Simulation summary

- HfZr3O8 (space group Pmm2), neutral O vacancy (site 3 of 6), 24-atom cell: HSE06@PBE calculated widest gap near the Fermi level 3.457 eV, calculated gap between filled and empty levels 1.975 eV
- WMo3S4Se4 (space group P3m1), Ta substituting for Mo (site 1 of 3), 1 in 9: PBE+D3(BJ) substitution energy -0.10 eV
- Ce₂NiSi₃ (space group P6̄m2, no. 187), (112̄0) facet, film 6.0 angstroms in thickness: DFT-r2SCAN (remark: doubtful: it includes the strain energy of another functional's geometry) surface energy 1.48 J/m2
- alpha-Si₃N₄: DFT-PBE lattice constant a 7.814 Å, lattice constant c 5.663 Å; vs lab value: a = 7.75, c = 5.62 Å (α)
- monoclinic Bi₂Pd, (001) facet, film 5.6 angstroms in thickness: DFT-r2SCAN calculated band gap 0.00 eV; vs lab value: bulk Bi2Pd (α, C2/m): band gap 0 eV (a metal, no gap)
- Sr₂LaFeO₆ (space group R3̄, no. 148), K-for-Sr substitution, 1 out of 6: DFT-PBE net spin moment of the cell 9.991 μB, largest spin moment on one atom 2.415 μB
- ordered AlTe₀.₂₅Se₀.₅S₀.₂₅ (space group P3m1, no. 156), neutral Se on the S site, 32 atoms/cell: PBE+D3(BJ) mean outward shift of the defect site's first shell of neighbours 0.065 Å, largest shift of a host atom 0.065 Å
- Ge (space group P6₃/mmc, no. 194), (0001) facet, film 12.0 angstroms in thickness: DFT-PBEsol (remark: doubtful) density of states within about 0.2 eV of the Fermi level 0.467 states/eV per atom